Calculated properties

NaPbCoH6 [F-43m] by TASK -> m_e* 0.68 m_0
rock-salt TiC [Fm-3m], +0.5% uniaxial strain along [110] by PET-OMAD-S (machine-learned potential) -> E_strained − E_unstrained 0.260 meV per atom, uniaxial stress (tension positive) 1.765 GPa
orthorhombic ZnGaSnSb₃ [Imm2, orthorhombic] by r²SCAN+D3(BJ) -> ΔH_f -0.09 eV/atom
C14 Laves phase TiCr₂, -2% (0001) biaxial strain by r²SCAN+rVV10 -> calculated E_gap 0.00 eV